r²SCAN+rVV10 predicts that w-Zn$_{0.67}$Mg$_{0.33}$O with 2.08% Ge and 2.08% compensating vacancies on the cation sublattice (0 GPa, one Zn$_{30}$Mg$_{16}$GeO$_{48}$ quasirandom supercell, lowest of the unconstrained ferroelectric switching paths found, 48 formula units) (remark: not checked against measurements) has a ΔE$_{sw}$ (switching barrier) of 31.0 meV per formula unit. r²SCAN+rVV10 gives Pca2₁ ZrO$_2$ with 25% Ti on the cation sites (unstressed, a single quasi-random Zr$_{24}$Ti$_8$O$_{64}$ supercell, uniform P reversal in which polar and spacer layers trade places) (remark: not checked against measurements) a ΔE$_{sw}$ (switching barrier) of 15.6 meV per formula unit, an energy difference between the reversed and initial states at fixed dopant positions of -17.5 meV per formula unit and a spontaneous polarisation along c, taken as half the switched charge of 36.1 μC/cm².